Computed values

Q: What does WC give for the Rb3AuI2 (100) surface [#139] (5.1 Å slab)?
A: The E_vac − E_CBM is 1.35 eV.

Q: What does MGGAC give for the Cs2PtF4Cl2 (100) surface [#139] (13.9 Å slab)?
A: The E_vac − E_CBM is 4.47 eV.